Crystal	Case	Theory	Remark	Nuclear quadrupole coupling constant C_Q of ¹⁷O [MHz]	Electric field gradient asymmetry parameter
a-InGaZnO4 (cooling rate 3 K/ps)	O atom (bonded to 2 In, 1 Ga and 1 Zn; 3.01 Å from the defect) at an O vacancy holding two H (charge 0; as two H on metals; the missing O was bonded to 2 In and 1 Ga; nearest metals Ga at 1.9 Å, In at 2.0 Å, In at 2.5 Å, Zn at 3.1 Å and Ga at 3.4 Å)	DFT-r2SCAN	such values missed their lab check; a learned potential made the glass	3.10	0.83